- L12 Mg3In in Pm-3m, averaged over orientations, single crystal with fully diffuse surfaces: r²SCAN + a Boltzmann size-effect model (remark: not checked against measurements; its bulk resistivity comes from a calculation that missed its lab check) thin-film resistivity at 295 K and 5 nm thickness 14.9 μΩ cm, thin-film resistivity at 295 K and 10 nm thickness 10.7 μΩ cm, thin-film resistivity at 295 K and 20 nm thickness 8.43 μΩ cm, thin-film resistivity at 295 K and 50 nm thickness 6.98 μΩ cm
- NiSi in Pnma, MnP-type structure, axes b < a < c, in compression along [010], other stresses relaxed: DFT (r2SCAN) (remark: not checked against measurements; not well converged with the k-mesh, so an early peak may not be real) compressive σ_ideal (Cauchy stress, first peak) 3.12 GPa, compressive strain (L0 − L)/L0 at the stress peak 4 %, σ_ideal/E 0.033
- Si-I, defect pair of a Zn substitutional and an interstitial H atom, charge 0, spin 1/2, about C1 symmetry, nucleus: Si with 4 Si at 2.35 to 2.36 Å, 3.76 Å from the atom with the most spin: PBEsol on HSE06 geometries (remark: probably depends on the cell's size) Voronoi spin population of the atom 0.020 electrons
- Si at the Σ3 (112)[1-10] symmetric tilt grain boundary in bcc Mo, substituting on the most compressed Mo site, one solute atom per 0.73 nm²: DFT (r2SCAN) (remark: this method missed its lab check) segregation energy relative to a substitutional site in bulk Mo (negative = favorable segregation) 0.08 eV
- wurtzite ZnO in P63mc, Se on O's site, charge +1, spin 1/2, about C1 symmetry, nucleus: Se with 4 Zn at 2.38 to 2.49 Å, part of the defect and with the most spin: r²SCAN on HSE06 geometries (remark: the isotropic part lacks core polarization; in a test radical the isotropic part was over 25% off the all-electron value) isotropic ⁷⁷Se hyperfine coupling constant 31.2 MHz, anisotropic ⁷⁷Se hyperfine coupling constant b (A∥ = a + 2b) 191 MHz
- hydroxylated α-Al2O3(0001) (15.3 bridging OH/nm²), surface Al atom (bonded to 6 O; 0.9 Å below the surface's top heavy atom; one of 7 alike): PBEsol ΔSCF on r²SCAN+rVV10 geometries (remark: its calibration, in a metal, may not carry over) Al 2p3/2 BE (vs. E_vac, one-point calibration to experiment) 77.24 eV
- amorphous HfO2 on monolayer WSe2, mean line of the regular Se atoms inside the monolayer WSe2 in a stack: PBEsol ΔSCF on HSE06+D3(BJ) geometries (remark: one small model of the interface) difference of the Se 3d binding energy from that of gaseous H2Se (the solid's counted from the valence band maximum of monolayer WSe2, and the gas's from the vacuum level) -8.11 eV
- Cl_i in a-In-Ga-Zn-O (In:Ga:Zn = 1:2:1), at a site where it rests at charge -1 as a chloride ion, with Cl bonded to Zn at 2.30 Å, In at 2.94 Å, Fermi level at the conduction band minimum, against ½Cl2: HISS (remark: a learned potential made the glass; not checked against measurements; one site in one model) E_f (q = -1) -0.38 eV